Calculated properties

DFT-PBEsol run on Ir₃InAl₂ (P4/mmm), in the unit cell of Ni₃InAl₂ finished: resistivity at 300 K = 4 μΩ cm
DFT-PBEsol run on WRu₃ (I4/mmm) finished: resistivity at 300 K = 13 μΩ cm
DFT-PBEsol run on Mg₂Y (Fd-3m) finished: resistivity at 300 K = 50 μΩ cm
DFT-PBEsol run on Ti₂TaCu₃ (Pmmm) finished: resistivity at 300 K = 25 μΩ cm
DFT-r2SCAN run on ZrNi₂B₂ (I4/mmm) finished: resistivity at 300 K = 15 μΩ cm
DFT-PBEsol run on HfZrTiN₃ (P-3m1) finished: resistivity at 300 K = 18 μΩ cm
DFT-PBEsol run on CaNiZn₄ (P-6m2), in the unit cell of CaNiCu₄ finished: resistivity at 300 K = 12 μΩ cm
DFT-PBEsol run on anti-NiAs-type niobium mononitride, uniaxial strain ∥ [0001]: -1.6% finished: resistivity at 300 K = 13 μΩ cm [measured: unstrained NbN (phase not stated): resistivity 58 μΩ cm]